Calculated properties

1. RuSi2 [P4/mmm]: PBEsol+DMFT largest lasting moment of a d shell in the paramagnet 0.050 μB, largest instantaneous moment of a d shell 1.394 μB, mass enhancement of the quasiparticles 1.078
2. NbP2 [C2/m]: PBEsol+DMFT largest lasting moment of a d shell in the paramagnet 0.000 μB, largest instantaneous moment of a d shell 1.696 μB, mass enhancement of the quasiparticles 1.045
3. Mn2FeNi [Cmmm]: PBEsol+DMFT largest lasting moment of a d shell in the paramagnet 1.204 μB, largest instantaneous moment of a d shell 2.351 μB, mass enhancement of the quasiparticles 2.329
4. hcp Ru [P63/mmc]: PBEsol+DMFT largest lasting moment of a d shell in the paramagnet 0.090 μB, largest instantaneous moment of a d shell 1.584 μB, mass enhancement of the quasiparticles 1.183
5. Ru2CoNi2Al3 [R3m]: PBEsol+DMFT largest lasting moment of a d shell in the paramagnet 1.670 μB, largest instantaneous moment of a d shell 1.919 μB, mass enhancement of the quasiparticles 5.200
6. HfMn2AsP [Pmmn], 2 + 2 superlattice: PBEsol+DMFT largest lasting moment of a d shell in the paramagnet 0.419 μB, largest instantaneous moment of a d shell 1.909 μB, mass enhancement of the quasiparticles 1.403
7. C49 TiSi2 [Cmcm]: PBEsol+DMFT largest lasting moment of a d shell in the paramagnet 0.074 μB, largest instantaneous moment of a d shell 1.633 μB, mass enhancement of the quasiparticles 1.099
8. Ba2RuNbO6 [Fm-3m]: PBEsol+DMFT largest lasting moment of a d shell in the paramagnet 0.841 μB, largest instantaneous moment of a d shell 1.405 μB
9. FeNi4Pt [Amm2]: PBEsol+DMFT largest lasting moment of a d shell in the paramagnet 2.580 μB, largest instantaneous moment of a d shell 2.796 μB
10. MnCu4ZnAl2 [P4/mmm]: PBEsol+DMFT largest lasting moment of a d shell in the paramagnet 3.111 μB, largest instantaneous moment of a d shell 3.335 μB
11. Zr2Mn2GaGeC2 [P3m1], 2/2 superlattice: PBEsol+DMFT largest lasting moment of a d shell in the paramagnet 1.068 μB, largest instantaneous moment of a d shell 2.180 μB, mass enhancement of the quasiparticles 2.015
12. Rh2CoPt3 [Cmmm]: PBEsol+DMFT largest lasting moment of a d shell in the paramagnet 1.466 μB, largest instantaneous moment of a d shell 1.875 μB, mass enhancement of the quasiparticles 2.053
13. Cr6CoRh [Pm-3], 1/1 superlattice: PBEsol+DMFT largest lasting moment of a d shell in the paramagnet 0.407 μB, largest instantaneous moment of a d shell 2.032 μB, mass enhancement of the quasiparticles 1.471
14. delafossite CuAlO2 [R-3m]: PBEsol+DMFT largest lasting moment of a d shell in the paramagnet 0.004 μB, largest instantaneous moment of a d shell 0.364 μB
15. SrCaNb2O6 [P4/mmm], 1 + 1 superlattice: PBEsol+DMFT largest lasting moment of a d shell in the paramagnet 0.165 μB, largest instantaneous moment of a d shell 1.491 μB, mass enhancement of the quasiparticles 1.211
16. VZnCd2 [P4/mmm]: PBEsol+DMFT largest lasting moment of a d shell in the paramagnet 3.270 μB, largest instantaneous moment of a d shell 3.578 μB